Calculated properties

BLYP gives FeRhGe (space group P-62m) (under +6.75% shear between [11-20] and [1-100]) a DOS within ~0.2 eV of E<sub>F</sub> of 0.745 states/eV per atom, a spin polarization near the Fermi level of -56.88 % and a highest spin magnetic moment among all atomic sites of 2.667 μ_B. EAM (force field) gives FePtNi (space group P3m1) (+0.8% biaxial strain in the (11-20) plane) a volume of 12.2 Å³/atom. DFT (LDA) predicts that B2 TiRu (space group Pm-3m) has a K<sub>0</sub> of 249 GPa. HSE06@PBE predicts that Na<sub>3</sub>LiS<sub>4</sub> (space group P-3m1) ((0001)-plane biaxial strain: +1.2%) has a calculated E<sub>gap</sub> of 2.44 eV. DFT-PBEsol predicts that Nb<sub>3</sub>ZrO<sub>8</sub> (space group Cmmm) ((010)-plane biaxial strain: +2.4%) has a total energy per atom referenced to zero strain of 18.82 meV per atom and a mean biaxial stress (tension positive) of 11.84 GPa. DFT-PBE gives WRu<sub>2</sub> (space group P-3m1) a lowest optical-branch frequency at the BZ center (negative for an imaginary mode) of -86.58 cm-1. DFT-PBE gives BaCaV<sub>2</sub>O<sub>6</sub> (space group P4/mmm) (without spin polarization) a cell length a of 3.889 Å, a unit cell dimension c of 7.758 Å, a mass per unit volume of 5.309 g/cc and a mean nearest-neighbour (NN) spacing of 2.079 Å. PET-OMAD-S (machine-learned potential) gives V<sub>4</sub>AlSiC<sub>2</sub> (space group Pm) (P = 20 GPa) a volume of 10.4 Å³/atom.